Within rev-vdW-DF2, N2 on Rh(111) with 9.9 preadsorbed O atoms per nm² (slab area 1.01 × 10⁻¹⁴ cm² per cell) (remark: this method missed its lab check on clean surfaces; the search may have missed a lower arrangement of the layer) is found to have an adsorption energy E_ads (negative = bound) of -0.13 eV.
the gas-phase dissociation Rh(C5Me5)(C2H4)⁺ → Rh(C5Me5) + C2H4⁺ was studied in ωB97M-V//ωB97X-D3(BJ) (remark: not checked against measurements), where its 0 K dissociation energy equals 6.22 eV.
the gas-phase ion-pair formation e⁻ + RhI → Rh⁺ + I⁻ + e⁻ was studied in ωB97M-V//ωB97X-D3(BJ) (remark: not checked against measurements; an atom's spin-orbit lowering may be too small), where its 0 K thermochemical threshold energy equals 6.92 eV.
Within r2SCAN+rVV10, In_6 cluster adsorbed on W(110) (most stable configuration found, no reaction with the surface) (remark: this method missed its lab check; a larger cell may hold a lower, longer shape) is found to have a binding energy per atom relative to isolated adatoms (positive = bound) of 0.26 eV, a single-atom removal energy, referenced to an isolated adatom on the surface of 0.40 eV, an E_bind per atom, free-atom reference (positive = stable) of 3.61 eV, an energy to split into supported clusters of 4 and 2 atoms of 0.49 eV and an energy to split into supported clusters of 3 and 3 atoms of 0.60 eV.
An O atom (bonded to 1 In, 1 Ga and 1 Zn; 2.77 Å from the defect) at an O vacancy (charge 0; the missing O was bonded to 1 In, 1 Ga and 2 Zn; nearest metals Ga at 1.7 Å, In at 1.8 Å, Zn at 2.5 Å, Zn at 2.6 Å and Ga at 3.4 Å) in non-crystalline InGaZnO4 formed by cooling at 270 kelvin per picosecond was studied in r²SCAN (remark: such values missed their lab check; a learned potential made the glass), where its NQCC C_Q for ¹⁷O equals 5.47 MHz and its quadrupolar asymmetry parameter η_Q equals 0.47.
the aqueous reaction Si(NHSiH3)2F-NHSiH3 + H2PO4⁻ (Si–N scission, SiN_x cluster model) (with 3 extra explicit water molecules and 1 M etchant, via an associative route) was studied in ωB97M-V/SMD//B3LYP-D4 (remark: this method missed its lab check), where its complexation free energy at 25 °C (reactant complex minus separated reactants) equals 19.1 kJ/mol, its relative Gibbs energy of TS1 (Si-O formation, 25 °C, separated reactants taken as zero) equals 36.6 kJ/mol, its ΔG for forming the first intermediate, an adduct, from the separate reactants at 25 °C equals 17.7 kJ/mol, its free energy of the hydrogen-transfer transition state TS2 with respect to the isolated reactants at 25 °C equals 33.4 kJ/mol, its Gibbs free energy change from the separated reactants to the second intermediate, an adduct, at 25 °C equals -0.2 kJ/mol and its G_rel of the 3rd TS (Si-N bond-breaking step, T = 25 °C, zero at isolated reactants) equals 0.6 kJ/mol.
Si2H6 adsorbed on the clean NiAl(110) surface (not dissociated, surface concentration 1.08E14 cm-2) was studied in r2SCAN+rVV10 (remark: partly dissociated, with a bond stretched by over 18%), where its E_def(surface) equals 0.70 eV, its distortion energy of the adsorbate, E_dist,ads equals 3.19 eV, its interaction term of the adsorption energy, with adsorbate and surface in their deformed geometries equals -6.19 eV and its nonlocal dispersion component of E_ads equals -0.40 eV.
Within RPBE, B interstitial at the coincidence-site-lattice interface between Al3Sc(111) and Ta-terminated TaN(0001) with the WC structure (one solute per 0.87 nm² of interface, lattice-matched at 1:4 surface cells with a 0° twist, mismatch strain of -1.6% and -1.6% taken up by TaN) (remark: the same calculation in r2SCAN missed its lab check; an idealized interface, with no sites tried inside the TaN; the conductor would break within itself first) is found to have a change in ideal work of separation per segregant atom, Rice-Wang thermodynamic model, segregant on the TaN fracture surface (negative if embrittling) of -0.47 eV.